We ran transition-state theory on optB88-vdW//r²SCAN+rVV10 (no better than guessing on published processes) on the initial uptake of tricarbonyl(trimethylenemethane)ruthenium after the inhibitor (dimethylamino)trimethylsilane (100 Pa; a layer with a one-molecule gap in each cell wherever it stays) on (100)-oriented Si substrate (2×1, every dimer atom bonded to one H) relative to an amorphous SiO2 substrate (4.1 OH/nm²) (p_precursor = 10 Pa) (remark: r2SCAN+rVV10 missed its lab check on sticking probabilities; first steps on ideal surfaces, not a film's selectivity; one patch of a glass that a learned potential made; the reference surface relaxed to a lower form; the slab has a lower form; this approach missed its lab check on selectivity; uptake on H-terminated Si is rough; uptake on SiO2 is rough) and found that its decadic logarithm of the rate of uptake on H-terminated Si normalised to that on SiO2 (150 °C) is -0.7.